According to HSE06-D3(BJ)//r2SCAN+rVV10, the reaction AlMe2(OiPr) → AlMe(OiPr)* + Me* (dissociative adsorption) on bare monoclinic ZrO2(-111) (computational cell spanning 1.33 nm^2) (remark: r2SCAN+rVV10 missed its lab check on barriers) has an activation energy Ea measured from the adsorbed state of 0.61 eV, a ΔETS (vs. separated reactants) of -2.86 eV and an activation barrier for the reverse reaction of 0.34 eV.
According to ωB97M-V//ωB97X-D3(BJ), the gas-phase conversion of PtF6 to Pt(OOH)F5 via protonolysis by H2O2 with release of HF (remark: this method missed its lab check on activation energies; strong spin-orbit coupling is left out) has a TS enthalpy relative to isolated reactants (triplet surface, T = 298 K) of -123.3 kJ mol⁻¹.
At the rev-vdW-DF2 level, HfH(cyclo[CCHCHCHCH])Cp(NH)Cl adsorbed on Hf/N-terminated HfN(100) (remark: this method missed its lab check; some starts fell apart, so it may be short-lived) shows a ΔEf (vs. Hf(s), CH4(g), HCl(g), NH3(g), H2(g)) of 3.58 eV.
According to TASK on r2SCAN geometries, Zn2SnO4 (P4122) with Mo on 3.12% of the Zn sites (7.7×10²⁰ cm⁻³) (periodic array of neutral dopants, site beside 6 O, at the undoped r2SCAN lattice, no spin-orbit coupling) (remark: not checked against measurements) has a v_doped/v_undoped (band velocity at the Fermi surface, supercell folding corrected) of 0.98, a spectral weight retained by the unfolded band at EF of 99 %, a contribution of molybdenum orbitals to the band on the Fermi surface (FS) of 0.7 % and a pre-doping band weight on the replaced atom at EF of 0.5 %.
At the r2SCAN+rVV10 level, Mg cluster with 4 atoms on Mo(110) (unreacted with the surface) (remark: this method missed its lab check; a larger cell may hold a lower, longer shape) shows a total energy difference, heaped or upright configuration minus flat-lying configuration of 1.61 eV.
At the G0W0@ωB97X-D3(BJ)//ωB97X-D3(BJ) level, gaseous GeCl2Br2 (name: dibromodichlorogermane) shows a BE of occupied level 1 (levels counted from the highest, degeneracies grouped) of 11.3 eV, a BE of occupied level 2 (levels counted from the highest, degeneracies grouped) of 11.6 eV, a BE of occupied level 3 (levels counted from the highest, degeneracies grouped) of 11.8 eV, a BE of occupied level 4 (levels counted from the highest, degeneracies grouped) of 12.3 eV, a BE of occupied level 5 (levels counted from the highest, degeneracies grouped) of 12.7 eV and a BE of occupied level 6 (levels counted from the highest, degeneracies grouped) of 14.2 eV.
At the r2SCAN level, the Fe_C defect in TaC (space group #225) (chemical-potential range limited by precipitation of the pure elements or by vacancies forming spontaneously, without other compounds as competing phases) (remark: not checked against measurements) shows a Fe impurity formation energy in the Ta-rich limit, referenced to bulk Fe of 3.79 eV and a Fe impurity formation energy in the C-rich limit, referenced to bulk Fe of 4.42 eV.
At the r2SCAN level, Ge (Fd-3m) with Ti on 3.12% of the Ge sites (1.4×10²¹ cm⁻³) (periodic array of neutral dopants, at the undoped r2SCAN lattice) shows a mean linear strain ε_lin if the fixed-cell constraint were released of 0.332 % and a (Δa/a)/N_dopant of 2.43 Å³.
At the optB88-vdW//rev-vdW-DF2 level, Ir(cod)* + O* ⟶ Ir* + cyclo[CH(O)CH2CH2CHCHCH2CH2CH]* over iridium(100) (cod: 1,5-cyclooctadiene) (remark: this method puts whole depositions too far uphill) shows an energy of reaction with all species adsorbed separately of 1.11 eV.
According to HSE06, a Ge dangling-bond centre with two Ge and one Si neighbours near the interface of SiO2 and relaxed Si0.25Ge0.75(001) (0.5 Å into the Si0.25Ge0.75 from interface 2, total charge 0, reaction: Ge• + HCl → Ge-Cl + H) (remark: one path at one site in one model; not checked against measurements) has a reaction energy, ΔE of 1.20 eV.
According to HSE06 (relaxed in HSE06), interstitial O in amorphous Ga-Zn oxide (Ga:Zn = 1:2) (remark: a learned potential made the glass; not checked against measurements, and a related check on crystals missed) has a standard deviation over sites of the effective correlation energy U of 0.45 eV.
At the r2SCAN ΔSCF on r2SCAN+rVV10 geometries level, an O atom (bonded to C; one of 2 alike) of intact adsorbed CoCp(CO)2 on clean GaAs(110) surface (coverage 0.74 × 10¹⁴ cm⁻²) (remark: not checked against measurements) shows an initial-state part of the O 1s shift (relative to O bonded to C in gaseous CoCp(CO)2) of 1.37 eV.
At the r2SCAN level, an O atom (bonded to 4 In; 2.92 Å from the defect) at interstitial H (charge +1; as a hydroxyl; nearest metals In at 2.6 Å, In at 2.8 Å, In at 2.8 Å, Ga at 3.3 Å and In at 3.6 Å) in amorphous In-Ga oxide (In:Ga = 2:1) (remark: such values missed their lab check; a learned potential made the glass) shows a ¹⁷O quadrupolar coupling constant C_Q of 1.46 MHz and an asymmetry parameter η of the electric field gradient tensor of 0.08.
At the RPBE//r2SCAN+rVV10 level, the etch reaction ScF3(s) + 3 C2H6(g) → Sc(C2H5)3(g) + 3 HF(g) of ScF3 (bulk) (space group Pm-3m) (remark: only r2SCAN+rVV10 has a lab check's verdict) shows a ΔE_overall per atom removed of 10.61 eV.
According to ωB97M-V/SMD//B3LYP-D4 with no outer waters, the aqueous ligand exchange [Mg(H2O)6]²⁺ + Br⁻ → [MgBr(H2O)5]⁺ + H2O (remark: this method missed its lab check; the method's mean absolute error on like measurements is 9.3 log units) has a log10 K_assoc at T = 25 °C of 2.5 and a standard reaction Gibbs energy at 25 °C of -14.5 kJ mol⁻¹.
According to transition-state theory on PBEsol with r2SCAN+rVV10's prefactor, isolated Zn_ad on H:Ge(100)-(2×1) (one Ge–H bond per dimer atom) (remark: the same calculation in r2SCAN+rVV10 missed its lab check on barriers) has a site-to-site jump frequency per path along the second-easiest direction at 25 °C of 1.8e+08 s⁻¹, a site-to-site jump frequency per path along the second-easiest direction at 100 °C of 1.4e+09 s⁻¹, a site-to-site jump frequency per path along the second-easiest direction at 250 °C of 1.4e+10 s⁻¹ and a site-to-site jump frequency per path along the second-easiest direction at 400 °C of 5.2e+10 s⁻¹.
According to r2SCAN+rVV10 on rev-vdW-DF2 geometries, an ordered monolayer of the phosphonic acid C11H26NO3P (R-PO(OH)2 → RPO3H* + ½ H2, R = 11-aminoundecyl) on pristine Al(111) (coverage 4.15 molecules nm⁻², 2 per surface cell) (remark: not checked against measurements) has a surface work function prior to functionalisation of 4.15 eV.
According to rev-vdW-DF2, the band of the antisymmetric C-H stretch of CH3 bonded to two Rh (one mode per cell) at the reacting site before the step Me* + H* → CH4 (earlier: CH4 dissociates at a bond to H) on bare Rh(111) surface (slab model with a cell area of 1.0 nm²) has a mean internuclear distance r of the bonds taking part in the stretch of 1.103 Å.
According to PBEsol ΔSCF on r2SCAN+rVV10 geometries, a C atom (in CH3; bonded to 3 H, and to Zn of the surface) of reacted AlMe3 (split into C2H6Al (on O) and CH3 (on Zn)) on hydroxylated (0001) slab of wurtzite ZnO (bridging OH: 5.6 nm⁻²) (coverage 0.92 × 10¹⁴ cm⁻²) (remark: not checked against measurements; the slab has an unscreened polarization field; other products may be lower) has a C 1s core-level shift with respect to C bound to 3 H and Al in gaseous TMA of -2.98 eV.
At the r2SCAN level, the recoil ejection of H from the surface of rearranged form of amorphous SiO2 with free OH, then modified (added HCl: 2.8 per nm²) (kick along the outward normal to the H atom and not to its ligands, which has 1 H-Cl bond to the surface or its ligands and lies 0.90 Å below the highest atom, 1.45 nm² cell at 0 K) (remark: a learned potential made the glass) shows a length of its H-Cl bond to the surface or its ligands (before the kick) of 1.36 Å, a q_Bader of the kicked H (before the kick) of 0.48 e and a mean Bader charge on the bonded Cl neighbors before the kick of -0.52 e.
At the LAK on r2SCAN geometries level, Ge:O (Fd-3m, [O] = 3.4×10²⁰ cm⁻³, 0.781% of Ge sites) (periodic array of neutral dopants, at the undoped r2SCAN lattice, site symmetry mm2, no spin-orbit coupling, conduction band edge taken at L) (remark: not checked against measurements; another form is close in energy, and other methods may prefer it; its carriers are neither clearly free nor bound) shows a hole–dopant coupling strength (RMS matrix element × cell volume, Δk = 0.48 Å⁻¹, 0.28 eV from the VBM) of 91 eV Å³.
According to HISS, the (V_O + H) complex near the SiO2/Si0.75Ge0.25(001) interface with Si0.75Ge0.25 coherently strained to Si (depth in a-SiO2 = 5.6 Å, relative to interface 1) (remark: one site in one model; not checked against measurements) has a ΔE(passivation) with H2 molecules as the source or sink of atoms, for εF at midgap in Si0.75Ge0.25 (negative values exothermic) of 0.21 eV.
According to r2SCAN+rVV10, the ligand transfer F* + GaCl3 → Cl* + GaFCl2, which hands Cl to a top Al atom (originally bonded to 3 O and 3 F) on fluorinated α-Al2O3(0001) with 15.3 F/nm² (in-plane supercell area: 1.37 nm2) (remark: this method missed its lab check on barriers; a surface atom is also pulled from its site) has an Ea from the adsorbed state of 2.10 eV, a ΔETS (relative to the separated reactants) of 1.71 eV and an Ea,rev (from the adsorbed products) of 0.10 eV.
According to HSE06, carbon at an interstitial site near the interface of nitrided SiO2 with the polar basal faces of 4H-SiC (5.4 Å into the 4H-SiC from interface 2, the C face, (000-1), of 4H-SiC against nitrided SiO2, bonded to 1 C + 2 Si at charge +2, bonded to 4 Si at charge -2) (remark: one site in one model; this method missed its lab check) has a +2/+1 CTL referenced to the 4H-SiC VBM of 0.74 eV, a depth of the +2/+1 charge transition level below the conduction band edge of 4H-SiC of 2.39 eV, an ε(+2/+1) − E_VBM, a-SiO2 of 3.08 eV, a thermodynamic transition level (+2/+1), energy below the conduction band minimum of amorphous SiO2 of 4.39 eV, a +1/0 CTL referenced to the 4H-SiC VBM of 1.49 eV and a depth of the +1/0 charge transition level below the conduction band edge of 4H-SiC of 1.64 eV.
According to HSE06 (partly with r2SCAN force constants) + T-matrix and Boltzmann transport, the As_Si defect in β-Si3N4 (space group #176) (1E20 defects/cm3 of charge -3, As shifted off its lattice site (interstitial-like, adjacent vacancy), phonon scattering by carriers not included) (remark: the same calculation in r2SCAN missed its lab check on dopants that give free carriers; the defect's scattering is probably a little low; this method makes the pure crystal's conductivity far too high) has a mean phonon-defect scattering rate τ⁻¹ at a frequency of 2 THz of 2.3 ns⁻¹, a mean phonon-defect scattering rate τ⁻¹ at a frequency of 3 THz of 210 ns⁻¹, a mean phonon-defect scattering rate τ⁻¹ at a frequency of 4 THz of 200 ns⁻¹, a mean phonon-defect scattering rate τ⁻¹ at a frequency of 6 THz of 210 ns⁻¹, a mean phonon-defect scattering rate τ⁻¹ at a frequency of 8 THz of 230 ns⁻¹ and a mean phonon-defect scattering rate τ⁻¹ at a frequency of 12 THz of 200 ns⁻¹.
According to PBEsol on r2SCAN geometries, Rh migration by the vacancy mechanism in Ta2AlC (space group P63/mmc) (on Al's site, paired with a vacancy of Al) (remark: not checked against measurements; the host rearranges differently round the pair and the lone vacancy) has a solute–vacancy binding enthalpy at 0 K (positive when the pair is bound) of -0.10 eV.
According to RPBE, F diffusion along the coincidence interface of Mo(110) with Si-terminated 3C-SiC(111) (matched at 6:5 surface cells, rotated by 19.5°, SiC strained by 2.3% and 0.2%) (remark: the same calculation in r2SCAN missed its lab check; an idealized interface) has an activation enthalpy of diffusion in the [-111] direction, including any defect formation enthalpy of 1.33 eV, an activation enthalpy of diffusion in the [1-12] direction, including any defect formation enthalpy of 1.61 eV, an activation energy in the easiest direction minus the bulk value of 0.62 eV and a minimum Qgb plus segregation energy, relative to lattice diffusion of -1.84 eV.
According to HSE06 on r2SCAN+rVV10 geometries, a substrate-free HfO2 film 6 cation layers thick, cut parallel to the (001) plane of the tetragonal P42/nmc crystal (1 O removed from each face of the 25 Å² slab cell with 2 Cl added for each one, indexed using cell edges of 3.6, 3.6 and 5.2 Å) (remark: not checked against measurements; it may have no barrier to the lower form; only metastable; the k-mesh can miss a band edge) has a two-surface average ionization energy (IE) of 8.51 eV and an E_vac − E_CBM averaged over both faces of 4.00 eV.
At the harmonic transition-state theory on RPBE//rev-vdW-DF2 level, CH2OH(ads) → HCHO(ads) + H(ads) on Al-terminated D023-ZrAl3(110) shows a log10(k1/s⁻¹), forward step, T = 200 °C of 4.5, a log10(k1/s⁻¹), forward step, T = 300 °C of 5.9, a log10(k1/s⁻¹), forward step, T = 400 °C of 6.9 and a log10(k_rev/s⁻¹) at 300 °C, per site at unit coverages of 1.8.
At the HSE06 on r2SCAN geometries level, an O atom (bonded to 2 Ga and 1 Zn; 2.73 Å from the defect) at interstitial H (charge -1; as a hydroxyl; nearest metals Zn at 2.5 Å, Zn at 2.5 Å, In at 2.7 Å, Ga at 2.7 Å and Zn at 3.2 Å) in a-InGaZnO (In:Ga:Zn = 2:1:3) (remark: such values missed their lab check; a learned potential made the glass; it may ionize in a larger cell; metals trap two of the electrons, and in HSE06 such forms are almost never as stable as charge +1) shows a ¹⁷O quadrupolar coupling constant C_Q of 5.73 MHz.
According to r2SCAN on r2SCAN+rVV10 geometries, the reaction Si-N + HBr → Si-Br + H-N of one molecule with one Si-N bond in amorphous Si28B24N54C8H10 cell representing SiBCN with 8 at.% H (single representative site, d(Si–N) = 1.67 Å, attacked Si coordination: 3 N + 1 C, leaving N coordination: 3 Si, ∠Si–N–Si = 124° and 140° to the breaking bond) (remark: the same calculation in r2SCAN+rVV10 missed its lab check on reaction energies; the glass is a bond-switching model; other bonds change too; this glass's gap and easiest reactions may be those of defects; the attacked bond doesn't fully break) has an energy change on reaction, starting from the free gas and the gas-free glass (negative when favoured) of 5.39 eV.
According to ωB97M-V/C-PCM//B3LYP-D4, the oxidation of the Si–H bond in the silicon cluster model SiH(SiH3)2–H by aqueous H2O2 (multistep oxidation in 1 M etchant with 2 extra explicit solvent waters) (remark: this method missed its lab check) has a complexation free energy at 25 °C (reactant complex minus separated reactants) of 36.6 kJ mol⁻¹, a ΔG_TS1 relative to the sum of the isolated reactants (Si–O bond making, T = 25 °C) of 127.0 kJ mol⁻¹, a free energy of the adduct intermediate relative to the isolated reactants at 25 °C of 122.7 kJ mol⁻¹, a free energy of the second transition state (formation of the H-O bond with cleavage of the Si-H and O-O bonds) with respect to the isolated reactants at 25 °C of 145.2 kJ mol⁻¹ and a Gibbs free energy of the product complex relative to the separated reactants at 25 °C of -388.4 kJ mol⁻¹.